At the r2SCAN+D3(BJ)-ATM level, the point defect Sr_Y (site 2 of 4) in Y4Sc3InN8 (Imm2) (1 in 8) (remark: doubtful: the cells may differ in a second way, such as a distortion that only some of them made, so their differences needn't come from the stated change) shows a theoretical widest DOS gap near the Fermi level EF of 0.836 eV and a theoretical energy of the lowest unoccupied state relative to the highest occupied state of 0.000 eV.

At the r2SCAN level, the point defect Pb_In (site 1 of 3) in ordered Sc0.625In0.375N (R3m) (1 in 9) shows a cell parameter a of 3.242 angstrom, a lattice parameter c of 63.12 angstrom, a mean distance between the dopant and its 6 nearest neighbours of 2.411 angstrom and a relative change in mean atomic volume of 1.117 %.

At the r2SCAN+D3(BJ) level, a neutral S interstitial in HfTaSSe3 (P3m1) (24-atom cell) (remark: doubtful: the average over energy may be far from the value at the Fermi level itself, and can even change the other way) shows a DOS within ~0.4 eV of EF of 0.222 states/eV per atom.

According to vdW-DF-cx, a neutral Cu interstitial in Rb2CuF5 (P4/mmm) (32-atom cell) has a net spin magnetisation per cell of 0.988 μ_B and a largest atomic spin magnetic moment of 0.828 μ_B.

According to MACE-MPA-0 (machine-learned potential), GaAlGe (F-43m) has a volume of 20 Å^3/atom.

At the r2SCAN level, Au4Cu4In(100) surface (I4/m) (12.1 Å film) shows a mean NN distance of 2.566 angstrom, a separation of the film's two opposite outermost atomic planes of 10.83 angstrom and a minimum nearest-neighbour distance of 2.479 angstrom.

According to HSE12+SOC, ordered Sc0.75Ga0.25N(010) surface (C2/m) (7.8 Å film) has a theoretical Eg^dir of 2.189 eV.

At the HSEsol level, the (11-20) surface of V4InAlC2 (P-6m2) (5.9 Å film) shows an electron work function of 4.0 eV.